| formula | system | functional | remark | mean energy of the Hf d level in the conduction band (above the valence band edge) [eV] | bottom of the Hf d level in the conduction band (above the valence band edge) [eV] | top of the Hf d level in the conduction band (above the valence band edge) [eV] | filling of the Hf d level in the conduction band [%] | share on Hf of the Hf d level in the conduction band [%] |
|---|---|---|---|---|---|---|---|---|
| P63mc GaN containing 1.2×10²¹ cm⁻³ of Hf_Ga substitutional defects (2.78% of Ga sites) | periodic array of neutral dopants, at the undoped r2SCAN lattice, no spin-orbit coupling | TASK on r2SCAN geometries | not checked against measurements | 5.28 | 5.04 | 5.77 | 0.0 | 49 |
| rutile GeO2:Hf (P42/mnm) with Hf_Ge on 6.25% of Ge sites, 2.2×10²¹ cm⁻³ | periodic array of neutral dopants, at the undoped r2SCAN lattice, no spin-orbit coupling | r²SCAN | not checked against measurements | 5.14 | 4.62 | 5.89 | 0.0 | 46 |